Q: What does DFT-r2SCAN give for Ba2ErCu3O6 (P4/mmm)?
A: The me* (∥ ab) is 0.68 mₑ and the effective mass of electrons along the crystallographic c axis is 26 mₑ.

Q: What does DFT-r2SCAN give for monoclinic AgLiKF6 (C2, monoclinic)?
A: The electron mass 2° off the [101] direction is 22 mₑ and the effective electron mass in the b direction is 25 mₑ.

Task: estimate the r2SCAN+U result for triclinic Mo4WFe5Sr10O30 (P-1, triclinic).
Answer: a-axis electron effective mass 0.58 mₑ

Task: estimate the DFT-r2SCAN result for AgHg2GaS4 (I-42m).
Answer: me* (∥ ab) 0.10 mₑ and effective mass of electrons along the crystallographic c axis 0.096 mₑ

Task: estimate the r2SCAN+rVV10 result for C7H8N2O8 (P-1).
Answer: electron effective mass at 7° from the b axis 2.6 mₑ and conduction-band effective mass 7° off the bc-plane normal 14 mₑ

Task: estimate the r2SCAN+rVV10 result for monoclinic C14H10AgN5O3S2 (P2/c, monoclinic).
Answer: conduction-band effective mass 4° off the bc-plane normal 3.4 mₑ, effective mass mn* for electrons 4° away from the c axis 6.8 mₑ and effective electron mass in the b direction 20 mₑ

Q: What does r2SCAN+rVV10 give for triclinic SrAsS3 (P1, triclinic)?
A: The electron mass 3° off the [011] direction is 0.59 mₑ, the electron mass 17° off the [1−11] direction is 1.4 mₑ and the me* at 24° from a is 3.0 mₑ.

Task: estimate the r2SCAN+rVV10 result for hexagonal FrAs4O6At (P6/mmm, hexagonal).
Answer: me* (∥ ab) 0.30 mₑ and effective mass of electrons along the crystallographic c axis 1.0 mₑ

Q: What does r2SCAN+rVV10 give for monoclinic ZnHg2Te3 (Cc, monoclinic)?
A: The me* at 10° from a is 0.028 mₑ and the electron mass transverse to that direction is 0.030 mₑ.

Q: What does r2SCAN+rVV10 give for rhombohedral Pb2PoS (R-3m, rhombohedral)?
A: The me* (∥ ab) is 0.15 mₑ and the effective mass of electrons along the crystallographic c axis is 0.12 mₑ.

Q: What does r2SCAN+rVV10 give for rhombohedral ULa2NaSe6 (R3, rhombohedral)?
A: The me* (∥ ab) is 8.4 mₑ.

Q: What does r2SCAN+rVV10 give for tetragonal CuCsPS4 (I4/mcm, tetragonal)?
A: The me* (∥ ab) is 7.3 mₑ and the effective mass of electrons along the crystallographic c axis is 1.7 mₑ.

Task: estimate the r2SCAN+rVV10 result for orthorhombic C3H4BrN3O3Pb (Pna2_1, orthorhombic).
Answer: effective mass of electrons along the crystallographic c axis 3.7 mₑ and a-axis electron effective mass 12 mₑ

Task: estimate the r2SCAN+rVV10 result for monoclinic UKBr6 (C2/m, monoclinic).
Answer: me* at 12° from a 5.0 mₑ and effective electron mass at 12° to the ab-plane normal 14 mₑ

Task: estimate the r2SCAN+U+rVV10 result for trigonal VCrCsI6 (P312, trigonal).
Answer: me* (∥ ab) 7.3 mₑ and effective mass of electrons along the crystallographic c axis 8.8 mₑ

Q: What does r2SCAN+rVV10 give for orthorhombic HPOF2 (Pbca, orthorhombic)?
A: The effective electron mass in the b direction is 1.1 mₑ, the a-axis electron effective mass is 1.3 mₑ and the effective mass of electrons along the crystallographic c axis is 1.7 mₑ.

Q: What does DFT-r2SCAN give for monoclinic Ag2AcO4 (C2/c, monoclinic)?
A: The effective electron mass in the b direction is 1.6 mₑ, the effective mass mn* for electrons 19° away from the c axis is 2.5 mₑ and the conduction-band effective mass 19° off the bc-plane normal is 9.3 mₑ.

Task: estimate the r2SCAN+rVV10 result for BaAg2ZrS4 (I222).
Answer: a-axis electron effective mass 0.55 mₑ, effective mass of electrons along the crystallographic c axis 0.79 mₑ and effective electron mass in the b direction 1.4 mₑ

Task: estimate the DFT-r2SCAN result for orthorhombic Ca3GeO4Cl2 (Pnma, orthorhombic).
Answer: a-axis electron effective mass 0.45 mₑ, effective mass of electrons along the crystallographic c axis 0.46 mₑ and effective electron mass in the b direction 0.50 mₑ

Q: What does r2SCAN+U+rVV10 give for monoclinic VBrCl3 (P2_1/m, monoclinic)?
A: The electron mass 10° off the [101] direction is 22 mₑ, the effective electron mass in the b direction is 24 mₑ and the conduction-band effective mass 26° off the bc-plane normal is 38 mₑ.

Q: What does r2SCAN+rVV10 give for PbTcO4F (C2/m)?
A: The electron mass 12° off the [10−1] direction is 1.2 mₑ, the electron mass 5° off the [101] direction is 3.3 mₑ and the effective electron mass in the b direction is 4.4 mₑ.

Q: What does r2SCAN+rVV10 give for monoclinic In2Ba3Te6 (C2/c, monoclinic)?
A: The effective electron mass in the b direction is 0.44 mₑ, the electron mass 15° off the [101] direction is 0.70 mₑ and the electron mass 14° off the [10−1] direction is 3.7 mₑ.

Task: estimate the DFT-r2SCAN result for monoclinic Sc5CsS8 (C2/m, monoclinic).
Answer: effective electron mass in the b direction 0.90 mₑ, me* at 2° from a 1.2 mₑ and effective electron mass at 2° to the ab-plane normal 3.4 mₑ

Task: estimate the DFT-r2SCAN result for monoclinic Yb5O10Se2Cl3 (C2/m, monoclinic).
Answer: effective electron mass in the b direction 19 mₑ